{"formula": "Sc₂Al₂BiSb (scandium aluminum bismuth antimonide)", "sg": "I4mm, #107", "xc": "DFT (PBEsol)", "electronic DOS in a window of about ±0.2 eV centered on the Fermi energy [states/eV per atom]": 0.431}
{"formula": "In₂AlP₂As", "sg": "P-3m1, #164", "case": "on the lattice of In2AlP2Sb", "xc": "MS0", "electronic DOS in a window of about ±0.2 eV centered on the Fermi energy [states/eV per atom]": 0.435}